Simulation summary

According to CCSD(T)//ωB97X-D3(BJ), the gas-phase dissociative ionization e⁻ + MoCpCl → MoCl⁺ + Cp + 2 e⁻ (remark: not checked against measurements) has a reaction threshold energy from thermochemistry at 0 K of 12.18 eV.
According to B2GP-PLYP-D3(BJ)//ωB97X-D3(BJ), gaseous GeH3Cl (name: chlorogermane) has a VIE of 11.31 eV.
According to r2SCAN+rVV10, Br/Au(100) with 17.8 Br atoms nm⁻² adsorbed on the originally clean surface (A = 1.34 nm² per surface cell) (remark: a rebuilt layer, which a real surface needn't reach; this method missed its lab check on level shifts) has a work function Φ of 6.38 eV and a work function change relative to the unmodified surface of 1.26 eV.
According to r2SCAN+rVV10, the band of the bend of SiH bonded to Ge and two Si (2 modes per cell) at the reacting site after the step SiH3CH3(g) → SiH2CH3* + H* (at the two atoms of one dimer (bare Si and bare Ge)) on clean Si(001)-2×1 (2.4 nm² cell) (remark: not checked against measurements; this method's intensities are noisy on Si and Ge, and weak ones by twofold or more; the product may have lower forms) has an integrated IR absorption intensity per cell, polarised along the surface normal of 0.6 km/mol.
According to r2SCAN+rVV10, an N atom (in C3H10NOSi; bonded to 2 C and Si; accepting an H bond from O) of the adsorbed product of the step O-SiMe2(NMe2)* + H2O → O-SiMe(NMe2)(OH)* + CH4 (earlier: SiMe2(NMe2)2 binds at O-H and loses NMe2 as HNMe2) on (101)-oriented α-cristobalite SiO<sub>2</sub> with a single-silanol surface concentration of 4.9 × 10¹⁴ cm⁻² (θ = 0.61 nm⁻²) (remark: the product may have lower forms) has a d<sub>min</sub>(N–C) of 1.46 Å, a longest N–C bond of 1.47 Å, a d(N–Si) of 1.73 Å, a H···A distance as acceptor A in O–H···A of 2.01 Å and a vertical position with respect to the top non-H surface atom prior to adsorption of 1.7 Å.
At the LAK on r2SCAN geometries level, a Ga atom (bonded to 5 O at 1.82 to 2.02 Å) in non-crystalline InGaZnO<sub>4</sub> formed by cooling at 270 kelvin per picosecond (quenched structure 7, no defects) (remark: such values missed their lab check; a learned potential made the glass) shows a C_Q (e²qQ/h) of ⁷¹Ga of -11.0 MHz.
At the LDA level, tetragonal (P42/nmc) ZrO2 with La on 6.25% of the cation sites and compensating vacancies on 1.56% of the O sites (stress-free, one quasi-random Zr30La2O63 cell) (remark: the same calculation in r2SCAN+rVV10 missed its lab check) shows a ⟨ε^S⟩, static relative permittivity of 40.9, a smallest principal static relative permittivity, strain-clamped of 23.0, an intermediate principal component of the static permittivity tensor (clamped) of 45.9 and a largest principal static dielectric constant at fixed strain of 53.8.
According to RPBE, Bi replacing Al at the Σ5 [001](210) symmetrical tilt boundary of fcc Al (one Bi atom per 0.18 nm² of GB area, tension normal to the GB at 0 K, lateral lattice parameters fixed, 32-site bicrystal, minimum width 4.0 Å, GB spacing 15 Å) (remark: not checked against measurements) has a change in ideal tensile strength relative to the clean grain boundary of -48.1 %.
According to harmonic transition-state theory on r2SCAN+rVV10//rev-vdW-DF2, the surface reaction Ta(HBr)(NH)* → Ta(NH)* + HBr* on the N termination of ε-phase TaN(10-11) (remark: the same calculation in rev-vdW-DF2 missed its lab check on barriers) has a log10 k<sub>fwd</sub> (s⁻¹) at 200 °C of 10.8, a log10 k<sub>fwd</sub> (s⁻¹) at 300 °C of 11.2, a log10 k<sub>fwd</sub> (s⁻¹) at 400 °C of 11.4 and a log10 of the reverse rate constant in s⁻¹ at 300 °C, per site at unit coverages of 9.4.
According to rev-vdW-DF2 on r2SCAN+rVV10 geometries, one Ru atom on a defect-free, freestanding hexagonal SiO<sub>2</sub> bilayer (remark: not checked against measurements) has a cross-layer diffusion barrier starting at the landing site of 0.32 eV.
According to r2SCAN, a vacancy of Al in theta-Al2O3 (C2/m) (in its lowest form at each charge) (remark: the supercell may bias an open shell's anisotropy; not checked against measurements) has a lowest of the three principal elastic dipole components, charge -1, Fermi level pinned to the VBM (positive = lattice dilation) of -13.1 eV, a second-largest principal value of the elastic dipole tensor P<sub>ij</sub> at q = -1 with the Fermi level at the valence band edge (positive sign for expansion) of -4.5 eV and a largest principal elastic dipole component, q = -1, Fermi level referenced to and set at the VBM (positive sign for lattice dilation) of 7.0 eV.
At the rev-vdW-DF2 with HSE06 band edges level, interstitial Ti in B-Nb2O5 (C2/c) (with the pure elements as reservoirs) (remark: a lower state may be missing; not checked against measurements) shows an E<sub>form</sub> (E<sub>F</sub> at midgap) of -7.37 eV and an equilibrium charge state for a mid-gap Fermi level of 4 e.
According to PBEsol ΔSCF on r2SCAN+rVV10 geometries, a surface Hf atom (bonded to 6 O, and to F of the adsorbate; 3.3 Å below the adsorbate-free surface's top heavy atom) beside intact adsorbed BF3 on OH-terminated amorphous HfO<sub>2</sub> (6.7 OH nm⁻²) (θ = 0.84 nm⁻²) (remark: its lab check passed, but had no case like this; one small patch, and a learned potential made the glass; a bond of the surface opens; less sure for a transition metal in a compound) has a ΔE<sub>B</sub>(Hf 4f7/2) relative to the substrate line of 0.39 eV.
According to ωB97X-D3(BJ), gaseous ZnMe2(SMe2) (name: (dimethyl sulfide)dimethylzinc) has a Zn Hirshfeld charge of 0.39 e, a Hirshfeld fragment charge per coordinated methyl group of -0.28 e and a Hirshfeld charge on the dimethyl sulfide ligand of 0.16 e.
At the ωB97X-D3(BJ) level, gaseous Mo(allyl)⁻ (quintet, anion of: (allyl)molybdenum) (remark: a ground state's spin is unsure) shows a shortest centre–ligand Mo–C bond distance of 2.092 Å and a longest center-to-ligand Mo–C distance of 2.168 Å.
According to r2SCAN+rVV10, a Hf atom (bonded to 4 N, and to Mo of the surface) of intact adsorbed Hf(NMe2)4 on clean (110) surface of molybdenum (θ = 0.89 nm⁻²) has a d<sub>min</sub>(Hf–N) of 2.07 Å, a longest Hf–N bond of 2.18 Å, a bond length between adsorbate Hf and surface Mo of 2.95 Å and a vertical position with respect to the top non-H surface atom prior to adsorption of 2.7 Å.
At the ωB97M-V//ωB97X-D3(BJ) level, gaseous Zn(Me-amd)2 (name: bis(N,N'-dimethylacetamidinato)zinc) (remark: the ion is at best metastable) shows a contribution of zinc 4s atomic orbitals to the molecular orbital holding the excess electron in the rearranged anion of 50 %, a contribution of nitrogen 2p atomic orbitals to the molecular orbital holding the excess electron in the rearranged anion of 12 %, a contribution of nitrogen 2s atomic orbitals to the molecular orbital holding the excess electron in the rearranged anion of 5 %, a contribution from outside the free atoms' occupied shells to the added electron's orbital in the rearranged anion of 27 % and a spatial extent (rms radius) of the excess-electron orbital in the anion at its rearranged geometry of 2.1 Å.
According to ωB97M-V//ωB97X-D3(BJ), Al(AsH<sub>3</sub>)⁺ → Al⁺ + AsH<sub>3</sub> (gas phase) (remark: not checked against measurements) has a dissociation energy D_0 of 0.63 eV.
At the binary-encounter-Bethe (BEB) theory on Hartree-Fock orbitals with an ωB97M-V threshold level, gaseous CClI (name: chloroiodomethylene) (remark: not checked against measurements) shows a total EI cross section (70 eV) of 9.90 Å², a total EI cross section (100 eV) of 9.30 Å², a total EI cross section (200 eV) of 7.00 Å², a total EI cross section (500 eV) of 3.94 Å² and a total EI cross section (1000 eV) of 2.35 Å².
According to HSE06, S incorporated on the O sublattice (S<sub>O</sub>) in monoclinic HfZrO<sub>4</sub> (Pc) (ordered phase of the alloy, minimum-energy defect configuration at each q) (remark: the supercell may bias an open shell's anisotropy; its two charges lie on unlike sites or axes; not checked against measurements) has a Fermi level above E<sub>V</sub> at which the stable charge state changes between 0 and -1, for a hydrostatic volume change of -1.5% of 5.404 eV, a Fermi level above E<sub>V</sub> at which the stable charge state changes between 0 and -1, for a hydrostatic volume change of +1.5% of 5.309 eV, a (0/-1) charge transition level above the VBM at -2% biaxial strain in the (001) plane of 5.343 eV, a (0/-1) charge transition level above the VBM at +2% biaxial strain in the (001) plane of 5.353 eV, a (0/-1) charge transition level above the VBM at -1% strain under uniaxial stress along [100] of 5.324 eV and a (0/-1) charge transition level above the VBM at +1% strain under uniaxial stress along [100] of 5.380 eV.
At the ωB97M-V//ωB97X-D3(BJ) level, the gas-phase dissociative electron attachment e⁻ + MoCl3(NMe2) → MoCl2(NMe2) + Cl⁻ (remark: not checked against measurements) shows a reaction threshold energy from thermochemistry at 0 K of -0.21 eV.
According to rev-vdW-DF2, SiH<sub>4</sub> adsorbed on the (10-12) facet of NbSi<sub>2</sub> with Si as the terminating layer (remark: some starts fell apart, so it may be short-lived) has an adsorption-induced change in zero-point energy of 0.02 eV, a net adsorbate charge (Bader partitioning of the electron density) of -0.48 e, a Δφ on adsorption at 1.53 nm² per adsorbate of -0.11 eV and a top harmonic vibrational frequency of the adsorbed species of 2091 cm⁻¹.
According to RPBE//rev-vdW-DF2, the reaction 3 Ir(C2H4)2Cp(g) + 10 SiH2I2(g) → Ir3Si5(s) + 3 CpH(g) + 5 SiI4(g) + 6 C2H4(g) + 17/2 H2(g) (remark: this method missed its lab check, putting depositions too far uphill) has a ΔE<sub>elec</sub> of reaction of -5.18 eV, a ΔG at 200 °C with each gas at 1 bar of -10.64 eV, a ΔG at 300 °C with each gas at 1 bar of -11.69 eV and a ΔG at 400 °C with each gas at 1 bar of -12.74 eV.
According to ωB97M-V//ωB97X-D3(BJ), the gas-phase dissociation WCl5(NCMe)⁻ → WCl4(NCMe)⁻ + Cl (NCMe: acetonitrile) (remark: not checked against measurements) has a dissociation energy D_0 of 3.75 eV.
According to HSE06, the F–vacancy complex (F<sub>i</sub>–v<sub>Si</sub>) in 4H-SiC (P6<sub>3</sub>mc) (4H polytype, charge -1, spin 1, on the hexagonal site of Si, about Cs symmetry, nucleus: Si with 4 C at 1.82 to 1.90 Å, 1.82 Å from the atom with the most spin) (remark: the isotropic part lacks core polarization) has a ²⁹Si isotropic hyperfine coupling constant of 11.7 MHz and an axial spin-dipolar term b of the ²⁹Si A-tensor (A∥ = a<sub>iso</sub> + 2b) of 0.29 MHz.
According to r2SCAN+rVV10, Mg and Zr co-doped wurtzite AlN (25% and 25% of cation sites, respectively) (cell and ions relaxed to zero stress, one Al<sub>24</sub>Mg<sub>12</sub>Zr<sub>12</sub>N<sub>48</sub> SQS cell, single ferroelectric domain) (remark: not checked against measurements) has an elastic tensor component C<sub>11</sub> of 267 GPa, an elastic tensor component C<sub>12</sub> of 138 GPa, an elastic tensor component C<sub>13</sub> of 126 GPa, an elastic tensor component C<sub>33</sub> of 164 GPa and an elastic tensor component C<sub>44</sub> of 95 GPa.
According to r2SCAN + Landauer transport, the bcc Mo(001) / fcc Rh(001) junction (listed from the bottom up, matched at 10:13 surface cells, strained by up to 1.4%, each crystal's close-packed rows turned from the last one's by 15°) (remark: this method missed its lab check; an idealized interface; it has moments that may be an artifact) has an ASR (area-specific resistance) of 1.32 fΩ m², a mean electron reflection probability for incidence from the lower Mo of 59.0 %, an average electron reflection coefficient, incident from the top Rh of 77.9 % and an area-normalised Landauer conductance, G/A of 0.5169 ×10¹⁵ S/m².
According to r2SCAN+rVV10, BuSH adsorbed on amorphous Si2N2O with 1.7 NH2, 3.4 OH and 3.4 NH per nm² (adsorbed as the whole molecule, 0.85 per square nanometre) (remark: not checked against measurements; one small patch, and a learned potential made the glass; the surface is metastable, as it has a lower form) has an adsorption energy E<sub>ads</sub> (negative = exothermic) of -0.72 eV.
At the RPBE//rev-vdW-DF2 level, *AlH(CH₃)₂Cl + *RuCl₃ → *Ru(CH₃)Cl₃ + *AlH(CH₃)Cl on Al-terminated RuAl(100) (remark: a bond is so stretched that an adsorbate may be little more than its pieces; the barrier may be too low, as DFT didn't follow the whole path; a lower minimum lies just before the saddle) shows a reaction barrier referenced to the separately adsorbed reactants of 0.62 eV.
According to r2SCAN, interstitially incorporated La in H-containing amorphous SiOCN (11% H) (q = +2, average of the lowest-energy sites of the cells) (remark: the glass is a bond-switching model; charge or spin leaves the guest in some cells) has a net Bader charge of La of 1.92 e and a net spin magnetization of 1 μ_B.
At the HSE06+rVV10 on r2SCAN+rVV10 geometries level, isolated lead atom on a free-standing hexagonal BN monolayer with a single nitrogen vacancy (adsorbed state reached from the upper face, periodic substrate layer of 71 atoms) shows a HOMO energy relative to the vacuum level on the atom's side of -4.81 eV and an E<sub>LUMO</sub> vs. vacuum level on the side with the atom of -3.17 eV.
According to r2SCAN+rVV10 on rescaled PBEsol geometries, the (0001) surface of hexagonal Ti (P6<sub>3</sub>/mmc) (unreconstructed surface) (remark: not checked against measurements) has a work function of 4.6 eV. Experimentally, Ti (hcp, P63/mmc) has a work function of 4.45 eV ((0001) face).